At the PBE level, Ti₂ZrN₃ (Immm) shows a density of states within about 0.2 eV of the Fermi level of 0.425 states/eV per atom.
At the LDA level, ReSeTe (P6₃mc) shows a density of states within about 0.2 eV of the Fermi level of 0.811 states/eV per atom.
According to revPBE, SnMoS4 (Cm) (-1.5% biaxial strain in the (100) plane) has a density of states within about 0.2 eV of the Fermi level of 0.357 states/eV per atom.
At the PBE level, NbVO₄ (Cmmm) shows a density of states within about 0.2 eV of the Fermi level of 0.561 states/eV per atom, a spin polarisation near the Fermi level of 84.56 % and a largest spin moment on one atom of 1.600 μB.
At the PBE level, TaCoAl (Cmmm) (at 4.5 GPa) shows a density of states within about 0.2 eV of the Fermi level of 0.757 states/eV per atom.
According to r2SCAN, TaNb2N3 (P-3m1) (at 5 GPa) has a density of states within about 0.2 eV of the Fermi level of 0.426 states/eV per atom.
At the LDA level, ScBN₂ (P-6m2) (constrained to the AlBN₂ lattice) shows a density of states within about 0.2 eV of the Fermi level of 0.424 states/eV per atom and a mean Fermi velocity of 2.579 10⁵ m/s.
According to PBE, CuPt₃ (Pmmm) (+2.4% strain along the [001] axis, no transverse cell relaxation) has a density of states within about 0.2 eV of the Fermi level of 1.450 states/eV per atom, a mean Fermi velocity of 2.601 10⁵ m/s and an energy relative to the unstrained cell of 6.864 meV/atom.
At the PBEsol level, NbC (P-6m2) (constrained to the NbN lattice) shows a density of states within about 0.2 eV of the Fermi level of 0.707 states/eV per atom.
According to r2SCAN, ZnSiN₂ (P-6m2) (remark: doubtful) has a density of states within about 0.2 eV of the Fermi level of 0.061 states/eV per atom.
According to PBEsol, GeSi₄C₄Sn (Imm2) (-1.5% biaxial strain parallel to (001)) (remark: doubtful: the k-mesh, or the interpolation on it, may be too coarse) has a density of states within about 0.2 eV of the Fermi level of 0.145 states/eV per atom.
According to revPBE, NbTiPb₂O₆ (Amm2) has a density of states within about 0.2 eV of the Fermi level of 0.274 states/eV per atom.
According to revPBE, L12 Cu₃Pt has a density of states within about 0.2 eV of the Fermi level of 0.446 states/eV per atom.
According to PW91, CaF2-type CoSi₂ has a density of states within about 0.2 eV of the Fermi level of 0.356 states/eV per atom and a mean Fermi velocity of 7.306 10⁵ m/s.
According to SCAN, NbAs (P-6m2) has a density of states within about 0.2 eV of the Fermi level of 0.177 states/eV per atom.
At the PBE level, ordered Hf₀.₂₅Ti₀.₇₅Si (Pm) shows a density of states within about 0.2 eV of the Fermi level of 0.303 states/eV per atom.
At the PBE level, CoNiGeSi (P21/m) shows a density of states within about 0.2 eV of the Fermi level of 0.398 states/eV per atom.
At the PBEsol level, Pd₄Pt (R-3m) (uniaxial strain ε = +2% along [0001]) shows a density of states within about 0.2 eV of the Fermi level of 1.988 states/eV per atom, an energy relative to the unstrained cell of 3.627 meV/atom and a uniaxial stress, positive in tension of 4.074 GPa.
At the LDA level, Ni₆PtCo (Fm-3m) shows a density of states within about 0.2 eV of the Fermi level of 1.551 states/eV per atom, a spin polarisation near the Fermi level of -75.08 % and a largest spin moment on one atom of 1.818 μB.
At the r2SCAN level, In₂B₂N₃P (Amm2) shows a density of states within about 0.2 eV of the Fermi level of 0.368 states/eV per atom.
According to LDA, Fe₃MnN (Pm-3m) has a density of states within about 0.2 eV of the Fermi level of 1.085 states/eV per atom, a spin polarisation near the Fermi level of -12.36 % and a largest spin moment on one atom of 3.715 μB.
According to PBEsol, ordered Ge₀.₁₂₅Si₀.₈₇₅ (R3) has a density of states within about 0.2 eV of the Fermi level of 0.126 states/eV per atom.
According to GFN1-xTB (tight binding), Ge3C (P3m1) (+1.6% biaxial strain in the (0001) plane, other dimensions held) has a density of states within about 0.2 eV of the Fermi level of 0.141 states/eV per atom, an energy relative to the unstrained cell of 6.126 meV/atom and a mean in-plane stress, positive in tension of 3.095 GPa.
According to PBE, WZrC₂ (P-6m2) (+2.4% biaxial strain parallel to (0001)) has a density of states within about 0.2 eV of the Fermi level of 0.633 states/eV per atom and a mean Fermi velocity of 2.927 10⁵ m/s.